Simulation summary

Formula; Space group; System; Method; Remark; Valence band maximum below the vacuum level [eV]; measured
Na2Li2B2O5; Cmcm; (001) surface, ending in half a plane of Na over Li, from the bulk band edges; HSE06 hybrid DFT; -; 5.01; -
C6H4AgN5; P-1, triclinic; (021) face, 2 H (out of AgCNH2) termination above C2N (out of C3N2H), a half layer of N, a half layer of C, a half layer of N, CNH (out of C3N2H), AgCN (out of AgCNH2) and H, from the bulk band edges; r2SCAN+rVV10; -; 5.43; -
SmBr3; Cmcm, orthorhombic; (010) face, Br termination above 2 Br, from the bulk band edges; r2SCAN+rVV10; 4f levels left out; 7.06; -
CoSb2S2O4F12; P-1, triclinic; (010) face, F termination above F and S, from the bulk band edges; HSE06 hybrid DFT; -; 8.87; -
Cd(H2PO3)2·H2O; P-1, triclinic; (010) face, H termination above O, from the bulk band edges; r2SCAN+rVV10; -; 7.84; -
Ba2ScInS5; Cmc21; (100) surface, ending in Ba2ScInS5 over Ba2ScInS5, from the bulk band edges; HSE06 hybrid DFT; -; 5.47; -
LiSrP; P63/mmc; (0001) surface, ending in half a plane of LiP over Sr, from the bulk band edges; r2SCAN meta-GGA; -; 4.07; -
C6H8CdI2N4; C2/c, monoclinic; (001) face, H termination above CH, from the bulk band edges; HSE06 hybrid DFT; -; 5.52; -
Ti3Pb2O8; C2/m, monoclinic; (100) face, Pb termination above O, from the bulk band edges; r2SCAN+rVV10; -; 4.63; -
PdK2P2; Cmcm, orthorhombic; (010) face, K termination above 2 P, from the bulk band edges; r2SCAN+rVV10; The ionisation energy lies outside the usual range, so it may be wrong; 1.73; -
Tm2(C2O4)3·6H2O; P-1; (-121) surface, ending in TmC2O6H5 over CO3H, from the bulk band edges; r2SCAN+rVV10; 4f levels left out; 7.45; -
TaYSr2O6; I4/m, tetragonal; (110) face, O termination above YTaO2, from the bulk band edges; r2SCAN meta-GGA; -; 5.88; -
kroehnkite Na2Cu(SO4)2·2H2O; -; (100) face, a half layer of CuO2 termination above H, from the bulk band edges; r2SCAN meta-GGA; -; 6.78; -
Co2Y5O12; P1, triclinic; (010) face, 2 Y termination above 4 O, from the bulk band edges; HSE06 hybrid DFT; -; 4.64; -
rock-salt CaTe; -; (110) face, a half layer of CaTe termination above CaTe, from the bulk band edges; HSE06 hybrid DFT; -; 4.99; -
10H-SiC; P3m1; (11-20) surface, ending in SiC over SiC, from the bulk band edges; r2SCAN meta-GGA; -; 6.10; SiC (cubic, F-43m): ionisation energy 7 eV (photoemission threshold)
C9H6CoN6O2; C2/m, monoclinic; (100) face, N termination above N, from the bulk band edges; r2SCAN+rVV10; -; 5.25; -
GaAg2BS4; I-4, tetragonal; (102) face, S termination above Ag2GaBS, from the bulk band edges; r2SCAN meta-GGA; -; 5.95; -
Ga3ScN4; Cm, monoclinic; (11-1) face, Ga2N2 termination above ScGaN2, from the bulk band edges; HSE06 hybrid DFT; -; 6.84; -
Pb7SnTe8; Fm-3m; (311) surface, ending in half a plane of Pb over 4 Te, from the bulk band edges; r2SCAN+rVV10; -; 4.24; -
GaZnON; Pmc2_1, orthorhombic; (110) face, GaZnON termination above GaZnON, from the bulk band edges; HSE06 hybrid DFT; -; 6.74; -
CdHgS2; Pna2_1, orthorhombic; (010) face, CdHgS2 termination above CdHgS2, from the bulk band edges; HSE06 hybrid DFT; -; 6.21; -
SnSrSi3O9; P-6c2, hexagonal; (11-20) face, SiO2 termination above O, from the bulk band edges; r2SCAN meta-GGA; -; 8.22; -
TaRhSr4O8; Cmmm, orthorhombic; (021) face, a half layer of Rh termination above O, from the bulk band edges; r2SCAN meta-GGA; -; 3.83; -
BaGe7P12; R-3; (11-20) surface, ending in half a plane of BaGe over P, from the bulk band edges; r2SCAN meta-GGA; -; 4.61; -
AlGaCu2S4; I-4, tetragonal; (101) face, Cu termination above S, Cu, S and Ga, from the bulk band edges; r2SCAN meta-GGA; -; 5.29; -
RbMnF4·H2O; C2/c, monoclinic; (10-1) face, H termination above HO, from the bulk band edges; r2SCAN+U; -; 6.23; -
Sb2Te5; C2/m; (20-1) surface, ending in Te over Te and Sb, from the bulk band edges; r2SCAN+rVV10; -; 4.82; -
Fe4BaO7; P6_3/m, hexagonal; (10-11) face, a half layer of O termination above Ba (out of BaO2), 2 O (out of BaO2), Fe, Fe, O, a half layer of O and Fe, from the bulk band edges; r2SCAN+U; -; 5.78; -
Mg2Si5N8; Cc, monoclinic; (001) face, Si termination above Mg, from the bulk band edges; r2SCAN meta-GGA; -; 5.76; -
BaZnC2N4; Pbca, orthorhombic; (001) face, N termination above C, from the bulk band edges; HSE06 hybrid DFT; -; 6.74; -
half-Heusler PtDySb; -; (311) face, a half layer of Pt termination above Sb, from the bulk band edges; HSE06 hybrid DFT; 4f levels left out; 4.37; -